Computed values

We ran HSE06 on an Ir-for-Ga substitution in gallium arsenide (GaAs) (charge 0, spin 1, about Cs symmetry, nucleus: As with 1 Ir at 2.40 Å and 3 Ga at 2.45 to 2.49 Å, 2.4 Å from the atom with the most spin, mean of 2 alike) (remark: the ground state is unsure) and found that its ⁷⁵As nuclear quadrupole coupling constant is 26.8 MHz, its electric field gradient asymmetry parameter is 0.87, its spin-up minus spin-down electron count in the atom's Voronoi cell is 0.130 electrons, its local s-channel spin population (PAW-sphere projection) is 0.006 electrons, its net p-electron spin within the atom's projector augmented-wave sphere is 0.043 electrons and its atomic d spin population ρd (PAW sphere) is 0.006 electrons.